DFT results

## neutral H atom interacting with a second neutral H atom in vacuum, lowest-energy state found, classical scattering from the repulsive branch, as a function of c.m. collision energy
scalar-relativistic MP2 results
remark: not checked against measurements
elastic momentum-transfer cross section Qm at 100 eV: 0.0538 Å²

## thermal ALD cycle Rh(CH2CHCH2)(CO)2/purge/1,3-cyclohexadiene/purge for Rh growth on Rh(111), doses: 10 Pa for 2 s then 100 Pa for 10 s, with 5 s purges, chd: 1,3-cyclohexadiene
a mean-field microkinetic model on optB88-vdW//rev-vdW-DF2 (worse than guessing on published processes) results
remark: this model missed its lab check; the model has no sink for the precursor's carbon, so any that stays limits growth; self-limited growth, with solid C favoured
net growth per cycle of rhodium at a deposition temperature of 100 °C: 0.94 atoms/nm²

## bare Mo(110), reaction [O]* + MoCl5 → Cl* + [O]MoCl4 at a full inhibitor layer of CF3COOH (bound by CF3COOH → C2OF3* + O* + ½ H2; 3.9 per nm²), 1.54 nm² cell
optB88-vdW//r²SCAN+rVV10 results
remark: not checked against measurements
transition-state energy relative to the separated reactants: -0.24 eV
Ea from the adsorbed state: 0.58 eV
reaction energy with the products still adsorbed, referenced to the separated reactants: -0.34 eV
reaction energy from the separated reactants to the separated products: 0.36 eV

## zinc-blende GaAs [F-43m], Cl on As's site, charge +1, spin 1/2, about C3v symmetry, nucleus: Ga with 4 As at 2.45 Å, 4.0 Å from the atom with the most spin, mean of 3 alike
PBEsol on HSE06 geometries results
remark: this charge is never the stable one
net unpaired spin inside the atomic Voronoi polyhedron: 0.025 electrons